First-principles data

When the (112) facet of SnRu₄Ti₂Ge [P4/mmm] is calculated with r2SCAN, the γ_surf is 2.27 J/m2. We ran r2SCAN on the (111) facet of BiSbO₄ [Pnna] and found that its γ_surf is 1.00 J/m2. We ran r2SCAN on the (100) surface of TaW2Co2NiB3 [P21/c] (no spin) and found that its γ_surf is 3.25 J/m2. We ran r²SCAN+rVV10 on the (0001) surface of Ir2Si [P-3m1] and found that its γ_surf is 1.69 J/m2. When the (001) facet of CuBaGe [Pnma] is calculated with r2SCAN, the γ_surf is 0.71 J/m2. When the (111) facet of Ta₂C [Cmce] is calculated with r2SCAN, the γ_surf is 3.05 J/m2. When the (010) facet of V₂Ba₂O₇ [P1̄] is calculated with r2SCAN, the γ_surf is 0.41 J/m2. We ran r²SCAN+U on the (112̄) facet of V₂BeO₄ [P2₁/c] and found that its γ_surf is 1.63 J/m2.